DFT results

GGA-PBE gives monoclinic ordered NiSi0.25Ge0.75 [Pm] (-1% biaxial strain parallel to (001)) a maximum first-shell bond length around germanium of 2.818 angstrom and an out-of-plane strain normal to (001) of 1.081 %.

GGA-PBE predicts that HfTiGeSi3 [C2] (-1.6% biaxial strain in the (010) plane) has a maximum first-shell bond length around germanium of 3.332 angstrom and an out-of-plane strain normal to (010) of 0.445 %.

GGA-PBEsol gives orthorhombic ordered Sn0.5Ge0.5 [Imm2] (+1.2% biaxial strain parallel to (100)) a maximum first-shell bond length around germanium of 2.667 angstrom and an out-of-plane strain normal to (100) of -0.995 %.

rev-vdW-DF2 gives monoclinic Ge3Cl8 [P21/c] (-0.8% uniaxial deformation along [010]) a maximum first-shell bond length around germanium of 2.483 angstrom and an average transverse strain of 0.177 %.

GGA-PBE predicts that GeSi3O8 [C2] (-0.75% biaxial strain in the (001) plane) has a maximum first-shell bond length around germanium of 1.755 angstrom and an out-of-plane strain normal to (001) of -0.041 %.

GGA-PBEsol predicts that monoclinic ordered Sn0.25Ge0.25Si0.5O2 [C2] (+2.4% biaxial strain parallel to (001)) has a maximum first-shell bond length around germanium of 1.742 angstrom and an out-of-plane strain normal to (001) of -0.547 %.

DFT-LDA predicts that orthorhombic HfSn2GeO8 [Cmm2] (-1.5% uniaxial deformation along [100]) has a maximum first-shell bond length around germanium of 1.926 angstrom and an average transverse strain of 0.302 %.

GGA-PBE predicts that orthorhombic ordered Si0.5Ge0.5 [Pmm2] (+1.6% biaxial strain parallel to (001)) has a maximum first-shell bond length around germanium of 2.497 angstrom and an out-of-plane strain normal to (001) of -1.142 %.

r²SCAN predicts that orthorhombic ordered TiSi0.75Ge0.25 [Fmmm] (-1.2% uniaxial deformation along [001]) has a maximum first-shell bond length around germanium of 2.851 angstrom and an average transverse strain of 0.349 %.

GGA-PBE predicts that monoclinic TiNbGe2Si2 [C2] (+1.6% biaxial strain parallel to (100)) has a maximum first-shell bond length around germanium of 3.434 angstrom and an out-of-plane strain normal to (100) of -0.671 %.

GGA-PBEsol predicts that rhombohedral GeS [R3m] (+2% uniaxial deformation along [0001]) (remark: doubtful) has a maximum first-shell bond length around germanium of 2.866 angstrom.

GGA-PBE gives thortveitite-type In2Ge2O7 (+1.2% biaxial strain parallel to (010)) a maximum first-shell bond length around germanium of 1.784 angstrom and an out-of-plane strain normal to (010) of -1.453 %.

rev-vdW-DF2 gives orthorhombic Ge2NF [Aem2] (P = 4.5 GPa) a maximum first-shell bond length around germanium of 2.044 angstrom and a ΔV/V_0 of -6.600 %.

GGA-PBEsol predicts that monoclinic CoPdNi2Ge4 [Pm] (-2.4% biaxial strain parallel to (001)) has a maximum first-shell bond length around germanium of 2.713 angstrom and an out-of-plane strain normal to (001) of 2.869 %.

GGA-PBEsol gives monoclinic ordered Ge0.5Si0.5O2 [P21] (-0.8% biaxial strain parallel to (001)) a maximum first-shell bond length around germanium of 1.755 angstrom and an out-of-plane strain normal to (001) of 0.061 %.

GGA-PBEsol gives orthorhombic ordered NiGe0.5Si0.5 [Pmn21] (+2% biaxial strain parallel to (001)) a maximum first-shell bond length around germanium of 2.804 angstrom and an out-of-plane strain normal to (001) of -2.275 %.